Calculations on monoclinic Ru₂SeS₃ (P2₁) with r²SCAN+rVV10 yield a density of 6.75 g/cm3, an energy above the convex hull of competing phases of 25 meV per atom and an E_coh per atom of 4.89 eV per atom.

Calculations on tetragonal ScAl₂Si (P4/nmm) with GGA-PBE yield a density of 3.13 g/cm3, an E_coh per atom of 4.25 eV per atom and a density of states at the Fermi level of 0.33 per eV per atom.

Calculations on rhombohedral Cr₆ZnAs₆Te (R3m) with r²SCAN yield a density of 6.24 g/cm3, an E_coh per atom of 3.36 eV per atom and a density of states at the Fermi level of 0.317 per eV per atom.

Calculations on hexagonal VB₂ (P6₃/mmc) with GGA-PBE yield a density of 4.81 g/cm3, an E_coh per atom of 6.61 eV per atom and a density of states at the Fermi level of 0.20 per eV per atom. Experiment gives VB2 (P6/mmm) a density of 5.05 g/cm³ and a cohesive energy of 438.2 kcal/mol (derived from the formation enthalpy).

With r²SCAN, we obtain for rhombohedral NaSr₂GdTe₄ (R3̄m) a density of 5.02 g/cm3, an energy above the convex hull of competing phases of 132 meV per atom and an E_coh per atom of 3.89 eV per atom.

With r²SCAN, we obtain for trigonal Li₄NpZrN₄ (P3̄m1) a density of 6.30 g/cm3, an energy above the convex hull of competing phases of 25 meV per atom and an E_coh per atom of 4.74 eV per atom.

Calculations on half-Heusler HfNiSn (F-43m) with GGA-PBE yield a density of 10.30 g/cm3, an energy above the convex hull of competing phases of -153 meV per atom and an E_coh per atom of 5.40 eV per atom. Measurements on it find a density of 10.5 g/cm³ (AgAsMg type, powder, X-ray density).

Calculations on triclinic C₂HO₂NS₂ (P1̄) with r²SCAN+D4 yield a density of 2.05 g/cm3 and an energy above the convex hull of competing phases of 118 meV per atom.

With r²SCAN+U, we obtain for tetragonal MnRuO₄ (P4̄2₁m) a density of 5.97 g/cm3, an energy above the convex hull of competing phases of -12 meV per atom and a density of states at the Fermi level of 0.16 per eV per atom.

Calculations on trigonal LiCrTe₂ (P3̄m1) with r²SCAN+rVV10 yield a density of 5.65 g/cm3, an energy above the convex hull of competing phases of -20 meV per atom and an E_coh per atom of 3.34 eV per atom.

With r²SCAN, we obtain for LiNi2H3 (C2/c) a density of 5.52 g/cm3, an E_coh per atom of 3.16 eV per atom and a density of states at the Fermi level of 0.208 per eV per atom.

Calculations on rhombohedral Lu₂ScTe₃ (R3̄) with r²SCAN yield a density of 7.95 g/cm3, an E_coh per atom of 4.56 eV per atom and a density of states at the Fermi level of 0.61 per eV per atom.

Calculations on ZnInSnN3 (Cm) with r²SCAN yield a density of 6.65 g/cm3, an energy above the convex hull of competing phases of 28 meV per atom and an E_coh per atom of 3.65 eV per atom.

Calculations on monoclinic BiBO₃ (Cc) with r²SCAN+rVV10 yield a density of 7.04 g/cm3, an energy above the convex hull of competing phases of 17 meV per atom and an E_coh per atom of 5.51 eV per atom.

Calculations on tetragonal BaSr(O₂)₂ (I4̄2d) with r²SCAN yield a density of 4.80 g/cm3, an energy above the convex hull of competing phases of 120 meV per atom and an E_coh per atom of 4.50 eV per atom.

Calculations on RbPbBi (C2221) with r²SCAN yield a density of 6.82 g/cm3 and an E_coh per atom of 2.34 eV per atom.

With r²SCAN+rVV10, we obtain for triclinic KHCO₃ (P1̄) a density of 2.28 g/cm3 and an E_coh per atom of 4.92 eV per atom.

Calculations on Sr2CuAlO4 (Fmm2) with r²SCAN+rVV10 yield a density of 4.61 g/cm3, an energy above the convex hull of competing phases of 193 meV per atom and an E_coh per atom of 5.45 eV per atom.

Calculations on trigonal CdTe (P3̄m1) with r²SCAN+rVV10 yield a density of 5.93 g/cm3 and an E_coh per atom of 2.34 eV per atom. Experimentally, CdTe (F-43m) has a density of 5.854 g/cm³ (single crystal, 293 K) and a cohesive energy of 99 kcal/mol, or 2.15 eV per atom.

With r²SCAN+U, we obtain for rhombohedral Li₂MnVF₆ (R3) a density of 3.53 g/cm3 and an energy above the convex hull of competing phases of 23 meV per atom.

Calculations on rhombohedral Tm(OH)₃ (R3c) with optB86b-vdW yield a density of 5.09 g/cm3 and an energy above the convex hull of competing phases of 60 meV per atom. Measurements on Tm(OH)3 (P63/m) find a density of 6.28 g/cm³.

With r²SCAN, we obtain for tetragonal Lu₂ThWO₈ (I4̄) a density of 9.53 g/cm3, an energy above the convex hull of competing phases of 81 meV per atom and an E_coh per atom of 7.20 eV per atom.

With r²SCAN+rVV10, we obtain for CuMnOF2 (P1) a density of 4.60 g/cm3, an energy above the convex hull of competing phases of 164 meV per atom and an E_coh per atom of 4.34 eV per atom.

Calculations on tetragonal NbV₂O₆ (P4₂/mnm) with r²SCAN yield a density of 5.10 g/cm3, an E_coh per atom of 6.40 eV per atom and a density of states at the Fermi level of 0.30 per eV per atom.